[r²SCAN] Zn₂GaO₂N (Cmc2₁), temperature: 300: highest principal lattice thermal conductivity (LTC) at 300 K from an r2SCAN phonon BTE calculation = 41.76 W/(m·K), average LTC at 300 K excluding isotope scattering, from r2SCAN Boltzmann transport calculations = 38.97 W/(m·K), four-phonon contribution to the total scattering rate of heat-carrying phonons at 300 K (BTE, r2SCAN) = 8.3 %, phonon mean free path at 50% cumulative lattice thermal conductivity at 300 K (BTE, r2SCAN) = 171.0 nm, a-axis lattice thermal conductivity at 300 K (r2SCAN, phonon BTE) = 41.76 W/(m·K), component of the lattice thermal conductivity tensor along b at 300 K (DFT-r2SCAN, BTE) = 26.45 W/(m·K)